Computed values

alpha-quartz SiO2 (P3221), Ir on Si's site, charge -2, spin 1/2, about C1 symmetry, nucleus: O with 1 Si at 1.58 Å and 1 Ir at 1.99 Å, 1.99 Å from the atom with the most spin
functional: HSE06 hybrid DFT
¹⁷O HFC principal value A_ii (lowest in magnitude): 14.2 MHz
¹⁷O A-tensor eigenvalue of intermediate magnitude: 17.1 MHz
largest-magnitude principal value of the ¹⁷O hyperfine tensor: -24.7 MHz
core correction A_1c to the ¹⁷O Fermi-contact hyperfine coupling: 9.39 MHz